First-principles data

According to MACE-MPA-0 (machine-learned potential), substitutional zirconium on the titanium site in TiRhCu2 (space group I4/mmm) (1 out of 9) has a ΔE_sub of -0.1 eV.
At the rev-vdW-DF2 level, Pt substituting for Au in Ti3Ni2Au3 (space group P-62m) (1 in 9) (remark: doubtful: it includes the strain energy of another functional's geometry) shows a ΔE_sub of -0.8 eV.
According to TM, Sb substituting for Si in Ti5Si3 (space group P63/mcm) (1 in 18) (remark: doubtful: it includes the strain energy of another functional's geometry) has a ΔE_sub of 0.9 eV.
According to PET-MAD-S 1.6+D3(BJ) (machine-learned potential), substitutional arsenic on the antimony site (next to 4 Al) in GaAl3Sb4 (space group Amm2) (1 out of 16) has a ΔE_sub of -0.6 eV.